Simulation summary

| compound | symmetry | system | functional | density of states within about 0.4 eV of the Fermi energy [states/eV per atom] |
|---|---|---|---|---|
| tetragonal Rh-Ag-Zn compound Rh$_{2}$AgZn$_{3}$ | P4/mmm | neutral Ag-on-Rh antisite ($\mathrm{Ag_{Rh}}$), 24-atom cell | r²SCAN | 0.266 |
| tetragonal VSiTe | P4/nmm | - | LDA | 0.633 |
| monoclinic hafnium zirconium tantalum sulfide (Hf$_{2}$ZrTaS$_{8}$) | Cm | - | optB86b-vdW | 0.290 |
| PdCuZnAl | P4mm | neutral Zn vacancy, 32-atom cell | PBEsol | 0.294 |
| La3NiIn5 | P31m | - | HSEsol | 0.362 |
| monoclinic scandium bismuth sulfide (ScBiS$_{2}$) | C2/c | (010) surface plane, 9.1 Å film | AM05 | 0.239 |
| triclinic Y$_{6}$Ge$_{2}$SbSe$_{3}$ | P-1 | neutral Sb-on-Se antisite ($\mathrm{Sb_{Se}}$) (site 1 of 2), 36-atom cell | HSE06 | 0.141 |
| Zr2AuAl3 | R-3m | - | PBEsol | 0.716 |
| tetragonal Nb-Mo-Al compound NbMo$_{11}$Al$_{4}$ | I-42m | neutral vacant Mo site ($\mathrm{Va_{Mo}}$) (site 3 of 3), 32-atom cell | r²SCAN | 0.517 |
| trigonal ordered Hf$_{0.75}$Zr$_{0.25}$Se$_{0.75}$Te$_{1.25}$ | P3m1 | - | r2SCAN+D3(BJ) | 0.159 |
| hexagonal Hf$_{4}$AlC$_{2}$Te | P-6m2 | neutral Hf-on-Al antisite ($\mathrm{Hf_{Al}}$), 32-atom cell | r²SCAN | 0.370 |
| tetragonal Mg$_{2}$La$_{2}$Sb$_{2}$N | I4/mmm | neutral vacant N site ($\mathrm{Va_{N}}$), 35-atom cell | r²SCAN | 0.352 |